Calculated properties

With r²SCAN+U, we obtain for CeCd2MnO6 (P21/c, #14) a mean spins with what they induce (Mn) of 3 μB. With r2SCAN, we obtain for Ca2ScRuO6 (P21/c, #14) a mean spins with what they induce (Ru) of 2.9 μB. With r2SCAN, we obtain for Sr2MgSbO6 (R-3, #148) a mean spins with what they induce (O) of 0.17 μB. With r²SCAN+U, we obtain for LaCr(AsO4)2 (P-3m1, #164) a mean spins with what they induce (Cr) of 3 μB. Calculations on TlZnMoF6 (Imma, #74) with r²SCAN+U yield a mean spins with what they induce (Mo) of 3 μB. With r2SCAN, we obtain for Ba2FeSnO6 (Fm-3m) a mean spins with what they induce (Fe) of 3.98 μB. With r2SCAN, we obtain for CoRhAs (P4/nmm, #129) a mean spins with what they induce (Co) of 0.84 μB. With r2SCAN, we obtain for BaMnPF (P4/nmm, #129) a mean spins with what they induce (Mn) of 4.48 μB. Calculations on Na3Cr3GeO8 (R-3m) with r²SCAN+U yield a mean spins with what they induce (Cr) of 3 μB. Calculations on RhIrO4 (Cmmm, #65) with r2SCAN yield a mean spins with what they induce (Ir) of 0.47 μB. With r2SCAN, we obtain for LiHgPd2F8 (C2/m, #12) a mean spins with what they induce (Pd) of 0.50 μB. With r2SCAN, we obtain for SrRuVO6 (P3, #143) a mean spins with what they induce (Ru) of 3 μB. With r2SCAN, we obtain for La5MnOs3O16 (P-1, #2) a mean spins with what they induce (Mn) of 4.73 μB. Calculations on La2CoSn4 (Amm2, #38) with r2SCAN yield a mean spins with what they induce (Co) of 1.32 μB. With r²SCAN+U+rVV10, we obtain for Ag2CoCl4 (I-42m, #121) a mean spins with what they induce (Co) of 3 μB. Calculations on GdAgO2 (P63/mmc, #194) with r2SCAN yield a mean spins with what they induce (Gd) of 7 μB. Calculations on Ca3IrO6 (P21/c) with r2SCAN yield a mean spins with what they induce (Ir) of 2.87 μB. Calculations on Ca2CoScO6 (P21/c, #14) with r²SCAN+U yield a mean spins with what they induce (Co) of 2 μB. Calculations on V2Ru3Ga (P4/mmm, #123) with r2SCAN yield a mean spins with what they induce (V) of 0.36 μB. With r²SCAN+U, we obtain for BiNiV2O8 (P-3m1, #164) a mean spins with what they induce (Ni) of 3 μB. With r²SCAN+U, we obtain for NaZnMoF6 (P-31c, #163) a mean spins with what they induce (Mo) of 3 μB. Calculations on TlReF6 (C2/m, #12) with r2SCAN yield a mean spins with what they induce (Re) of 2 μB. With r2SCAN, we obtain for CoC4N2H4Cl2 (Cmmm, #65) (remark: With all its spins parallel, the crystal lies 116 meV per spin above this order in r2SCAN+rVV10, which is far more than in the model. So its spins don't follow the model, and none of these values can be relied on) a mean spins with what they induce (Co) of 3 μB. Calculations on Cs2CrI2Cl2 (Cmce, #64) with r²SCAN+U+rVV10 yield a mean spins with what they induce (Cr) of 4 μB.